{"compound": "TiSb3S8", "space_group": "#166", "method": "r2SCAN+rVV10", "mean phonon frequency (Ti) [cm-1]": 198, "mean phonon frequency (Sb) [cm-1]": 125, "mean phonon frequency (S) [cm-1]": 220}
{"compound": "KTbGeS4", "space_group": "#4", "system": "calculated at 600 K", "method": "r2SCAN+rVV10", "median speed (heat carriers along the worst direction) [km/s]": 1.2, "median lifetime (heat carriers along the worst direction) [ps]": 5.4}
{"compound": "NbSbF10", "space_group": "#2", "method": "r2SCAN+rVV10", "rms displacement at 298 K (Nb, a) [Å]": 0.116, "rms displacement at 298 K (Nb, b) [Å]": 0.132, "rms displacement at 298 K (Nb, c) [Å]": 0.142, "rms displacement at 298 K (Sb, a) [Å]": 0.118, "rms displacement at 298 K (Sb, b) [Å]": 0.129, "rms displacement at 298 K (Sb, c) [Å]": 0.139}
{"compound": "ordered AlSb0.5P0.5", "space_group": "#122", "system": "hole carriers", "method": "r2SCAN + SOC", "Seebeck coefficient at 300 K (doping 1e+18 per cm³) [μV/K]": 461, "Seebeck coefficient at 300 K (doping 1e+19 per cm³) [μV/K]": 277, "Seebeck coefficient at 300 K (doping 1e+20 per cm³) [μV/K]": 145, "Seebeck coefficient at 300 K (doping 1e+21 per cm³) [μV/K]": 57}
{"compound": "Cu2CdSiSe4", "space_group": "#121", "method": "r2SCAN", "remark": "signs depend on the cell's orientation", "Pockels coefficient (r41) [pm/V]": 2.68, "Pockels coefficient (r63) [pm/V]": 2.50}
{"compound": "Zn3ScGaO6", "space_group": "R3m", "system": "at 300 K", "method": "r2SCAN", "lattice thermal conductivity [W/(m K)]": 20, "isotopically pure lattice thermal conductivity [W/(m K)]": 20, "lattice thermal conductivity in 100 nm grains [W/(m K)]": 11, "lattice thermal diffusivity [mm²/s]": 7.0, "isochoric heat capacity [MJ/(m³ K)]": 2.81, "heat capacity weighted anharmonic linewidth percent of frequency": 1.4}
{"compound": "Cu2SiSe3", "space_group": "#36", "system": "hole carriers", "method": "HSE06 + SOC", "Seebeck coefficient at 300 K (doping 1e+18 per cm³) [μV/K]": 550, "Seebeck coefficient at 300 K (doping 1e+19 per cm³) [μV/K]": 355, "Seebeck coefficient at 300 K (doping 1e+20 per cm³) [μV/K]": 181, "Seebeck coefficient at 300 K (doping 1e+21 per cm³) [μV/K]": 60}
{"compound": "Y3(SeO3)4F", "space_group": "#173", "method": "r2SCAN", "rms displacement along one axis at 298 K (Y) [Å]": 0.091, "rms displacement along one axis at 298 K (Se) [Å]": 0.095, "rms displacement along one axis at 298 K (O) [Å]": 0.121, "rms displacement along one axis at 298 K (F) [Å]": 0.106}
{"compound": "K2UCl6", "space_group": "#2", "method": "r2SCAN+U", "mean on site force constant (K) [N/m]": 25, "mean on site force constant (U) [N/m]": 251, "mean on site force constant (Cl) [N/m]": 56}
{"compound": "sapphire (alumina)", "system": "n-type carriers", "method": "HSE06 + SOC", "Seebeck coefficient at 600 K (doping 1e+18 per cm³) [μV/K]": -461, "Seebeck coefficient at 600 K (doping 1e+19 per cm³) [μV/K]": -267, "Seebeck coefficient at 600 K (doping 1e+20 per cm³) [μV/K]": -101}
{"compound": "Ta3AsP6O24", "space_group": "#146", "method": "r2SCAN", "static permittivity": 17.8}
{"compound": "Ag2CdSiTe2Se2", "space_group": "Fmm2", "method": "r2SCAN+rVV10 and r2SCAN", "elastic constant (C44) [GPa]": 13.3, "elastic constant (C55) [GPa]": 18.8, "elastic constant (C66) [GPa]": 8.7}
{"compound": "MgSnN2", "space_group": "Pna21", "method": "r2SCAN", "highest polar longitudinal frequency [cm-1]": 720}
{"compound": "LaRh2B2C", "space_group": "#139", "method": "r2SCAN", "resistivity at 300 K (a) [μΩ cm]": 14, "resistivity at 300 K (c) [μΩ cm]": 23}
{"compound": "Ba4TeSeS2", "space_group": "P2/m", "method": "r2SCAN+rVV10", "mean on site force constant (Ba) [N/m]": 67, "mean on site force constant (Te) [N/m]": 73, "mean on site force constant (Se) [N/m]": 53, "mean on site force constant (S) [N/m]": 55}
{"compound": "SrRhIrO6", "space_group": "#149", "method": "r2SCAN", "vibrational free energy (50 K) [meV/atom]": 65, "vibrational free energy (100 K) [meV/atom]": 63, "vibrational free energy (200 K) [meV/atom]": 53, "vibrational free energy (298 K) [meV/atom]": 35, "vibrational free energy (600 K) [meV/atom]": -55, "vibrational free energy (1000 K) [meV/atom]": -230}